Simulation summary

(101̄0)-oriented hexagonal AlCuZr surface (space group #189), 5.7 Å slab by DFT (PBEsol) => theoretical Eg 0.0 eV